{"formula": "monoclinic HfO2", "case": "Mo(i), spin state with total moment 2 μB for defect charge +4 and 1 μB for defect charge +3", "xc": "DD-r2SCAN", "remark": "the spin is unsure; an unsure charge correction; the host also self-traps holes; such values missed their lab check", "emission width at 0 K (hole capture at charge +3) [eV]": 0.49}
{"formula": "4H-SiC", "sg": "P63mc", "case": "(Cl(C) + V(C)) complex, C(h)–C(h) pair, M = 0 μB (q = +1), M = 1 μB (q = 0)", "xc": "DD-r2SCAN", "remark": "such values missed their lab check", "emission width at 0 K (hole capture at charge 0) [eV]": 0.49}
{"formula": "Si-I", "case": "Ni(Si), spin state with total moment 1 μB for defect charge +1 and 0 μB for defect charge 0", "xc": "r²SCAN", "remark": "the spin is unsure; such values missed their lab check", "emission width at 0 K (electron capture at charge +1) [eV]": 0.08}